Formula; Symmetry; System; Theory; Remark; Result
CrHfP; Pnma, No. 62; -; DFT-HSE06; -; net moment 0.98 μB per atom
MoInO4; P21/c; -; DFT-PBEsol; doubtful: differences from other cells or methods may come from unequal k-meshes, smearings or other settings; largest spin moment on one atom 0.565 μB
AlGaIn2As4; I-42m, No. 121; substitutional lead on the gallium site, 1 in every 5 substituted; PET-OMat-S (machine-learned potential); -; substitution energy 1.12 eV
NiLa3Si3; Imm2, No. 44; (010) surface, 10.8 Å slab; DFT-PBEsol; -; work function 3.53 eV
Al2NiSc; -; (001) film, t ≈ 13 Å, outermost Al atoms replaced with Sn; DFT-PBEsol; doubtful: the average over energy may be far from the value at the Fermi level itself, and can even change the other way; density of states within about 0.2 eV of the Fermi level 0.747 states/eV per atom
Mo3TiN4; P63/mmc, No. 194; substitutional carbon on the nitrogen site (next to 6 Mo), 12.5% C doping; DFT-HSE06; -; density of states within about 0.4 eV of the Fermi level 0.343 states/eV per atom
Ni8Co4Fe; C2/m, No. 12; (001) surface, 10.1 Å slab; DFT-r2SCAN; -; "density of states within about 0.2 eV of the Fermi level 0.882 states/eV per atom; spin polarisation near the Fermi level -65.04 %; largest spin moment on one atom 3.044 μB"
Fe2Si; P4/mmm, No. 123; (101) surface, 10.5 Å slab; vdW-DF2; -; "density of states within about 0.2 eV of the Fermi level 0.698 states/eV per atom; spin polarisation near the Fermi level -14.43 %; largest spin moment on one atom 2.599 μB"